elementary step AlH(CH3)2* → AlH(CH3)* + CH3* on Al3Sc(111) (Al/Sc termination) precovered with 8.6 Cl per nm², 1.16 nm² cell
functional: optB88-vdW//rev-vdW-DF2
remark: the same calculation in rev-vdW-DF2 missed its lab check on clean surfaces' barriers; any barrier to entering the layer is left out
ETS − E(gas-phase reactant): -0.12 eV

reaction Ir(CH2CHCHCH2)(Cp)* → Ir(CH2CHCCH2)(Cp)* + H* on Ir(211) precovered with 7.7 NH per nm², 1.82 nm² cell
functional: RPBE//rev-vdW-DF2
remark: the barrier may be too high, as the path starts above the reactants' lowest state; any barrier to entering the layer is left out
ETS − E(gas-phase reactant): 1.81 eV

WSi2(112) surface reaction SiH3Cl* → SiH3* + Cl* (tetragonal structure, Si-terminated slab, 8.0 at./nm² of preadsorbed Cl), 1.24 nm² cell
functional: rev-vdW-DF2
remark: this method missed its lab check on clean surfaces' barriers; the layer has a lower arrangement that the search missed; the surface itself rearranges; may include a further rebuilding of the surface
ETS − E(gas-phase reactant): 1.78 eV
coverage-induced shift of the transition-state energy from its clean-surface value, both relative to the gas phase: 1.85 eV

Co(CO)4* → Co(CO)3* + CO* over CoAl(110) terminated by Al and Co, C2H5 precoverage 3.3 nm⁻², 0.91 nm² cell
functional: r2SCAN+rVV10//rev-vdW-DF2
remark: the same calculation in rev-vdW-DF2 missed its lab check on clean surfaces' barriers; the barrier may be too high, as the path starts above the reactants' lowest state; the slab's lower magnetic state isn't used
ETS − E(gas-phase reactant): -3.43 eV

reaction HI* → H* + I* on Ru(0001) precovered with 1.9 (MeCp) per nm², 1.59 nm² cell
functional: rev-vdW-DF2
remark: this method missed its lab check on clean surfaces' barriers; any barrier to entering the layer is left out
ETS − E(gas-phase reactant): -0.59 eV

Rh(CH2CHCH2)(CO)2* → Rh(CO)2* + CH2CHCH2* over RhAl(110) terminated by Al and Rh, C2H5 precoverage 4.0 nm⁻², 1.01 nm² cell
functional: optB88-vdW//rev-vdW-DF2
remark: the same calculation in rev-vdW-DF2 missed its lab check on clean surfaces' barriers; DFT didn't follow the whole path
ETS − E(gas-phase reactant): -0.96 eV
coverage-induced shift of the transition-state energy from its clean-surface value, both relative to the gas phase: 1.42 eV

RuF5(ad) → RuF4(ad) + F(ad) on RuSi(110) (CsCl prototype, Ru/Si-terminated) with Ru precoverage 16.5 nm⁻², 0.97 nm² cell
functional: RPBE//rev-vdW-DF2
ETS − E(gas-phase reactant): -3.56 eV

SiF2I2(ads) → SiFI2(ads) + F(ads) on C54-TiSi2(131) (Si/Ti termination, a < b < c)
functional: rev-vdW-DF2
remark: this method missed its lab check; it probably has a faster way to split; only an estimate, as no saddle converged; a reactant or product has no intact minimum
ETS − E(gas-phase reactant): -1.37 eV

CH3CH2I* dissociation to CH2CH2I* and H* on the Mo(110) surface at a Cp precoverage of 2.3 nm⁻², 1.75 nm² cell
functional: RPBE//rev-vdW-DF2
remark: any barrier to entering the layer is left out; the saddle is mainly another motion than the bond's breaking; further bonds break past the saddle
ETS − E(gas-phase reactant): 0.07 eV

the reaction MoO2Cl2* → MoO2Cl* + Cl* on Si-terminated tetragonal MoSi2(112) precovered with 6.5 CH3 per nm², 1.24 nm² cell
functional: rev-vdW-DF2
remark: this method missed its lab check on clean surfaces' barriers; the layer has a lower arrangement that the search missed; the surface itself rearranges; the layer rearranges into a higher form than its reference, and a lower one may exist; may include a further rebuilding of the surface
ETS − E(gas-phase reactant): -2.28 eV
coverage-induced shift of the transition-state energy from its clean-surface value, both relative to the gas phase: 0.49 eV

splitting of surface-bound CoH(PF3)4 into surface-bound Co(PF3)4 and H on the Co/Si-terminated (100) face of CoSi already carrying 14.1 adsorbed silicon atoms per square nanometer, 1.56 nm² cell
functional: RPBE//rev-vdW-DF2
remark: the surface itself rearranges
ETS − E(gas-phase reactant): 0.73 eV

Si2Cl6(ads) → SiCl2SiCl3(ads) + Cl(ads) on NbSi2(10-12) (Si termination, Br precoverage 5.2 nm⁻²), 1.53 nm² cell
functional: r2SCAN+rVV10//rev-vdW-DF2
remark: the same calculation in rev-vdW-DF2 missed its lab check on clean surfaces' barriers; DFT didn't follow the whole path
ETS − E(gas-phase reactant): 0.51 eV